DFT results

We ran r2SCAN meta-GGA on the B–F complex (B_Si–F_i) in α-quartz silica (P3_221) (charge -1, C1 symmetry, local vibrational mode: the 2nd highest of 4) (remark: its lab check passed, but had no case like this) and found that its harmonic wavenumber is 1349 cm-1 and its harmonic wavenumber (¹⁰B in place of ¹¹B at the defect's B) is 1387 cm-1.
When the band of the Si-H stretch of SiH3 bonded to Si (the higher in wavenumber of 2 such; one mode per cell) at the reacting site after the step Si2H6(g) → Si2H5* + H* (at the two atoms of one dimer (bare Si and bare C)) on clean Si(001)-2×1 (2.4 nm² cell) is calculated with rev-vdW-DF2 (remark: the product may have lower forms), the harmonic wavenumber is 2123 cm-1.